formula  space group  case  theory  surface energy [J/m2]
Ca16FeSi7O32  P1  (001) surface  DFT-r2SCAN  1.02
BaCu2O2  No. 141  (110)-oriented surface  DFT-PBEsol  0.74
Pd3AuGa4  R3  (01-12) surface  DFT-r2SCAN  1.11
Ag5Ga  P-62m  (0001) surface  r2SCAN+rVV10  1.16
Hf3TaGa2  Fmm2  (110) surface  DFT-r2SCAN  2.21
ZrCuGe2  No. 129  (102)-oriented surface  DFT-r2SCAN  1.49
BaV3O8  No. 11  (010)-oriented surface  r2SCAN+U  0.64
ordered Cd0.8Zn0.2O  No. 160  (11-20)-oriented surface  DFT-r2SCAN  0.80
SrPd2Sb2  No. 129  (103)-oriented surface  r2SCAN+rVV10  0.90
BaCu9Si4  I4/mcm  (103) surface  DFT-r2SCAN  1.36
AgAl2  No. 140  (321)-oriented surface  DFT-r2SCAN  0.75
Sc6As2S  No. 12  (201)-oriented surface  DFT-r2SCAN  1.26
Na2Pt3B  No. 212  (110)-oriented surface  DFT-r2SCAN  0.78
Hg3TeSe2  No. 9  (22-1)-oriented surface  DFT-r2SCAN  0.21
CePt2Si2  No. 129  (101)-oriented surface  DFT-r2SCAN  1.47
Mn5Ga  No. 12  (40-1)-oriented surface  DFT-r2SCAN  1.62
ordered Cd0.5Zn0.5Te  No. 115  (112)-oriented surface  r2SCAN+rVV10  0.39
GdAgSe2  No. 166  (0001)-oriented surface  DFT-r2SCAN  0.26
SrZnBi2  No. 139  (100)-oriented surface  r2SCAN+rVV10  0.62
ordered ScSb0.5P0.5  No. 166  (10-14)-oriented surface  DFT-r2SCAN  0.66
ordered Mg0.5Zn0.5S  No. 115  (100)-oriented surface  DFT-r2SCAN  0.60
TaVNi  No. 38  (213)-oriented surface, no spin  DFT-r2SCAN  2.88
zincospiroffite (Zn2Te3O8)  -  (001)-oriented surface  DFT-r2SCAN  0.37
double perovskite Sr2YbNbO6  -  (11-3)-oriented surface  r2SCAN+rVV10  1.42
double perovskite Ba2ScNbO6  -  (211)-oriented surface  DFT-r2SCAN  1.38
Bi3InS6  No. 160  (10-17)-oriented surface  r2SCAN+rVV10  0.51
Hf7Cu10  No. 64  (100)-oriented surface  DFT-r2SCAN  2.08
MnFeCo2  No. 123  (001)-oriented surface  DFT-r2SCAN  2.65
Ag2Ga2Te3S  C2  (101) surface  r2SCAN+rVV10  0.43
ZnSnSb2  I-42d  (101) surface  r2SCAN+rVV10  0.71
Pd3Se8  No. 148  (12-32)-oriented surface  r2SCAN+rVV10  0.56
MnPd7P2  I4/mmm  (116) surface  DFT-r2SCAN  1.27